TiSi (Pnma), stoichiometric crystal
functional: RPBE + transition-state theory with r2SCAN vibrations
remark: the same calculation in r2SCAN missed its lab check on diffusion in compounds; leaves out a mechanism that could be faster; a lower path may exist
log10 of the mass-transport (not tracer) diffusion coefficient of whole formula units in cm²/s at 100 °C along the c axis: -70.8
log10 of the mass-transport (not tracer) diffusion coefficient of whole formula units in cm²/s at 300 °C along the c axis: -45.6
log10 of the mass-transport (not tracer) diffusion coefficient of whole formula units in cm²/s at 400 °C along the c axis: -38.7